First-principles data

SevenNet-l3i5 (machine-learned potential) predicts that tetragonal Zr4NbC5 in I4/m, no. 87 (remark: without LO-TO splitting) has a top zone-centre optical mode of 567 cm⁻¹.

MGGAC gives Sn3Ge2Si3 in P3m1 (at 2 GPa) a mean density of states in a window of roughly ±0.2 eV centred on EF of 0.126 states/eV per atom.

PBEsol predicts that orthorhombic VCoSi in Pnma, no. 62 (+1.8% shear deformation between [100] and [010]) has a mean density of states in a window of roughly ±0.4 eV centred on EF of 0.751 states/eV per atom, an E_strained − E_unstrained of 1.933 meV/atom and a shearing stress of 2.931 GPa.

r2SCAN predicts that monoclinic Pb3ZrTiSnO9 in Cm, no. 8 (-1.5% biaxial strain parallel to (010)) has a harmonic average of the effective mass of holes over crystal directions of 0.695 m₀, an E_strained − E_unstrained of 4.764 meV/atom and a ⟨σ∥⟩ (tension positive) of -3.563 GPa.

PBEsol gives rhombohedral Cu3AuS2 in R32, no. 155 a mean atomic volume of 18.2 Å³/atom.

PBEsol predicts that orthorhombic BaCa5ZrO8 in Immm, no. 71 has a mean atomic volume of 15.3 Å³/atom.

rSCAN predicts that tetragonal Au3In4Sn in P4mm, no. 99 (same cell size and shape as Cu3In4Sn) (remark: doubtful) has a mean density of states in a window of roughly ±0.2 eV centred on EF of 0.360 states/eV per atom.

SevenNet-0 (machine-learned potential) predicts that tetragonal Sr5Bi2OTe in P4/mmm, no. 123 has a mean atomic volume of 33.9 Å³/atom.

PBEsol gives TiCo3B2 in P6/mmm an isotropic aggregate VS of 4.514 km/s and a Debye temperature ΘD from the average sound velocity of 706.1 K.

SevenNet-l3i5 (machine-learned potential) predicts that trigonal Sn6Ge5Si in P3m1, no. 156 has a heat of formation of 0.07 eV per atom.

HSE06+D3 gives C4H10NO5Re in Pca21 (at 1.5 GPa) a calculated VBM–CBM gap of 5.20 eV.

PET-OMat-S (machine-learned potential) gives trigonal In2ScN3 in P3m1, no. 156 an elastic stiffness constant C44 of 49.95 GPa, a Poisson's ratio (Voigt–Reuss–Hill average) of 0.317, a speed of sound (longitudinal, polycrystalline) of 5.896 km/s, an isotropic aggregate VS of 3.050 km/s and a Debye temperature ΘD from the average sound velocity of 407.2 K.

r2SCAN+D4 gives monoclinic C2As4O4Se3 in C2/c, no. 15 a heat of formation of -0.18 eV per atom.

LDA predicts that cubic BaPdZn3 in Pm-3m, no. 221 (external pressure of 4 GPa) has a mean atomic volume of 20.6 Å³/atom.

MACE-MPA-0+D3(BJ) (machine-learned potential) gives rhombohedral ZnInPSe in R3m, no. 160 a mean atomic volume of 24.3 Å³/atom.

PBEsol+DMFT gives hexagonal Fe2GaC in P-6m2, no. 187 (-2% biaxial strain parallel to (10-10)) a largest persistent d-electron local moment in the paramagnet of 0.677 Bohr magnetons, a max. instantaneous d moment of 1.815 Bohr magnetons and an effective mass enhancement of 1.955.

LDA gives hexagonal Hf3IrPdIn3 in P-6, no. 174 a mean density of states in a window of roughly ±0.2 eV centred on EF of 0.408 states/eV per atom.

rVV10 gives triclinic C14H12N2O4 in P-1, no. 2 (+1.6% biaxial strain parallel to (001)) (remark: doubtful) a harmonic average of the effective mass of holes over crystal directions of 4.395 m₀.

PBEsol predicts that La3Rh4Si4 in Immm has a heat of formation of -1.03 eV per atom.

optB88-vdW predicts that monoclinic TaPt2Se3Te3 in Cm, no. 8 has a calculated VBM–CBM gap of 0.00 eV.

r2SCAN predicts that hexagonal ordered Cs2NaSb0.5P0.5 in P-6m2, no. 187 has a calculated lowest direct bandgap of 0.764 eV.

GAM predicts that Gd3Pt2In3 in P-62m has a net spin moment of 2.62 μ_B/atom.

r2SCAN+D3(BJ) predicts that NbV3Se6Te2 in P3m1 (remark: doubtful: the cells may be in different spin or electronic states, so their differences needn't come from the stated change) has a mean density of states in a window of roughly ±0.4 eV centred on EF of 0.293 states/eV per atom.

PBEsol gives cubic ordered Ag2Zn0.5Cd0.5O4 in F-43m, no. 216 (remark: doubtful: the cells may be in different spin or electronic states, so their differences needn't come from the stated change) a mean density of states in a window of roughly ±0.4 eV centred on EF of 0.934 states/eV per atom.

PBEsol predicts that tetragonal Pb2SnZnS4 in P4/mmm, no. 123 has a calculated VBM–CBM gap of 0.00 eV.

r2SCAN gives cubic NbRu4Al in F-43m, no. 216 a mean atomic volume of 15.1 Å³/atom.

EAM (force field) gives rhombohedral MgTi3Pt4 in R-3m, no. 166 (remark: without LO-TO splitting) a top zone-centre optical mode of 327 cm⁻¹.

PBEsol predicts that rhombohedral Ti2V3Rh in R-3m, no. 166 (remark: without LO-TO splitting) has a top zone-centre optical mode of 399 cm⁻¹.

OFR2 predicts that tetragonal V3Ta5 in P4/mmm, no. 123 (-1% biaxial strain parallel to (001)) has a mean density of states in a window of roughly ±0.2 eV centred on EF of 1.619 states/eV per atom.

PBEsol predicts that rhombohedral Cs4Hg4Tl4BiSb3 in R3m, no. 160 (remark: doubtful: the cell's symmetry or starting geometry may have kept it from a lower structure) has a heat of formation of -0.16 eV per atom.

sX-LDA gives orthorhombic Ba2CdBi2 in Cmc2_1, no. 36 a calculated VBM–CBM gap of 0.19 eV.

PET-OMAD-S (machine-learned potential) gives cubic Be3HgS4 in P-43m, no. 215 a heat of formation of -0.79 eV per atom.